Simulation summary

Task: estimate the DD-RSH-CAM with spin-orbit coupling result for CsLaTe2 (space group #166).
Answer: calculated energy by which the lowest direct gap exceeds the band gap with the DD-RSH-CAM functional 0.59 eV

Task: estimate the DFT-r2SCAN result for ZrPdSb (space group P63mc).
Answer: mass density 8.81 g/cm³, E_coh per atom 4.88 eV per atom and DOS at E_F 0.336 per eV per atom

Q: What does DFT-HSE06 give for Ca4GeS5 (space group #44)?
A: The formation energy from the elements is -1.88 eV per atom.

Task: estimate the DFT-PBEsol result for 1T-tantalum carbosulfide (space group #164).
Answer: bulk resistivity at room temperature 45.1 micro-ohm cm